Zr<sub>2</sub>Nb<sub>6</sub>C<sub>3</sub>N<sub>5</sub> in P3m1, trigonal, under biaxial strain of +1.5% in the (0001) plane by DFT (PBE) → DOS within ~0.4 eV of E<sub>F</sub> 0.538 states/eV per atom, energy relative to the unstrained structure 7.006 meV per atom, average in-plane normal stress (+ tensile, − compressive) 5.814 GPa
Pt2Se3Te in P-3m1, -2% biaxial strain in the (0001) plane by PBE+D3(BJ) (remark: doubtful: it relaxed to a cell whose proportions differ from the given one's by over 8%) → DOS within ~0.4 eV of E<sub>F</sub> 0.340 states/eV per atom, energy relative to the unstrained structure 9.367 meV per atom, average in-plane normal stress (+ tensile, − compressive) -3.630 GPa
orthorhombic SrNbO<sub>3</sub> by DFT (PBEsol) → DOS within ~0.4 eV of E<sub>F</sub> 0.258 states/eV per atom
Mo3ReS8 in P-6m2, #187, pressure: 1.5 GPa by r2SCAN+D3(BJ)-ATM → DOS within ~0.4 eV of E<sub>F</sub> 0.254 states/eV per atom
CoNi3Si8 in Pmmm, +2% biaxial strain in the (001) plane by vdW-DF2 → DOS within ~0.4 eV of E<sub>F</sub> 0.235 states/eV per atom
Pd<sub>4</sub>GeSi in C2/m, monoclinic, at the lattice parameters of Ni<sub>4</sub>GeSi by DFT (PBE) → DOS within ~0.4 eV of E<sub>F</sub> 0.321 states/eV per atom
MnFeTi<sub>4</sub>O<sub>8</sub> (manganese iron titanium oxide) in F-43m, cubic by DFT (PBE) → DOS within ~0.4 eV of E<sub>F</sub> 0.600 states/eV per atom, spin polarisation in the vicinity of the Fermi level -52.00 %, maximum atom-resolved spin moment 4.160 μB
HfTi<sub>2</sub>N<sub>3</sub> (hafnium titanium nitride) in P2/m, monoclinic by PBE+SOC → DOS within ~0.4 eV of E<sub>F</sub> 0.417 states/eV per atom